Computed values

Compound	Method	Energy change from the start [eV]
Si: silicon with 1 B and 1 F added, and 3 Si removed, in charge state −1, structure fde0d0	r²SCAN	-0.72